First-principles data

DFT (PBE) gives CoPrGe (I4₁md) a K_0 of 97 GPa. DFT (r2SCAN) predicts that PtF₆ (R3̄) has a maximum on-site magnetic moment of 0.66 μB, a spontaneous magnetization of 0.25 T, an unsigned degree of spin polarisation at E_F of 100 % and an energy advantage of parallel spin alignment over the best alternative arrangement of 8 meV per magnetic atom. hybrid DFT (HSE06) gives CmHfTa₃C₅ (R3m) a maximum on-site magnetic moment of 6.47 μB, a spontaneous magnetization of 0.67 T and an energy advantage of parallel spin alignment over the best alternative arrangement of 7 meV per magnetic atom. r²SCAN+U gives CoBF₇ (Cmm2) a computed smallest direct gap of 1.63 eV. r²SCAN+rVV10 gives NbBS (P6₃/mmc) an average volume per atom of 14.0 Å³ per atom. DD-r²SCANH with spin-orbit coupling predicts that Sr2CaF6 (P-3m1) has a computed bandgap of 12.19 eV. r²SCAN+rVV10 gives RhNaRb₂F₆ (Fm3̄m) a ΔH_f of -2.69 eV per atom. DFT (r2SCAN) predicts that Mo₂LaLiO₈ (C2) has a density of 4.73 g cm⁻³, an energy relative to the most stable decomposition products of 9 meV atom⁻¹ and a cohesive energy of the solid of 5.90 eV per atom. DFT (PBE) predicts that BiCs₆Sb (P6̄) has a magnetic moment of 0.00 μ_B/atom. DFT (r2SCAN) predicts that ReTeS (F4̄3m) has a computed smallest direct gap of 0.78 eV. the Bethe-Salpeter equation (on r²SCAN's bands) gives WTlCsO₄ (Pnma) a BSE binding energy of the lowest singlet exciton of 1.174 eV, a splitting between the lowest singlet and the first non-dark singlet of 71 meV and an energy of the lowest singlet exciton relative to the lowest triplet of 302.8 meV. hybrid DFT (HSE06) predicts that CrVO4 (I41md) has an E_g (HSE06) of 1.23 eV. Measurements on CrVO4 (phase II) find a band gap of 2.6 eV. DFT (PBE) predicts that ZnCuMn (I4mm) has a magnetic moment of 0.00 μ_B/atom. DFT (r2SCAN) predicts that Ga₂CoGd (Cmmm) has a ΔH_f of -0.50 eV per atom. DFT (PBE) predicts that AgBrCl8 (Pccm) has an average volume per atom of 42.9 Å³ per atom. r²SCAN+rVV10 gives beta-Tl₂TeO₃ a ΔH_f of -1.00 eV per atom. DFT (r2SCAN) predicts that TlAu₂Sc₂ (P4/mbm) has an average volume per atom of 20.6 Å³ per atom. r²SCAN+U predicts that Co₂LiP₃O₁₀ (P2₁/m) has a density of 3.60 g cm⁻³ and an energy relative to the most stable decomposition products of -5 meV atom⁻¹. r²SCAN+rVV10 gives (PH4)(PHF2)2(PO2F2) (C2) a density of 2.05 g cm⁻³, an energy relative to the most stable decomposition products of 125 meV atom⁻¹ and a cohesive energy of the solid of 3.61 eV per atom. DFT (r2SCAN) gives TiCoH5 (Imm2) a density of 3.74 g cm⁻³, an energy relative to the most stable decomposition products of 142 meV atom⁻¹ and a cohesive energy of the solid of 3.10 eV per atom. DFT (r2SCAN) gives Ti₂GeN (P6₃/mmc) a density of 5.94 g cm⁻³, a cohesive energy of the solid of 5.81 eV per atom and a density of states at the Fermi energy of 0.49 per eV per atom. DFT (r2SCAN) gives the (100) facet of full-Heusler Pd₂YSb a surface energy per unit area of 1.05 J m-2. r²SCAN+rVV10 gives NbAl₂RbO₆ (P3̄1m) a density of 3.62 g cm⁻³, an energy relative to the most stable decomposition products of 174 meV atom⁻¹ and a cohesive energy of the solid of 6.11 eV per atom. DFT (r2SCAN) predicts that ZnNb₂ (I4/mmm) has a density of 8.32 g cm⁻³, an energy relative to the most stable decomposition products of 149 meV atom⁻¹, a cohesive energy of the solid of 4.76 eV per atom and a density of states at the Fermi energy of 0.77 per eV per atom.